Calculated properties

formula & space group & system & functional & result \\
\hline
La2MgO4 & I4/mmm & +0.75% [110]/[001] shear strain & MACE-MPA-0+D3(BJ) (machine-learned potential) & total energy per atom referenced to zero strain 0.177 meV per atom; shearing stress 0.566 GPa \\
CdMnCl4 & - & sheet, +1.2% biaxial strain in its plane & PBEsol+U & magnetization M 0.8 μB per atom \\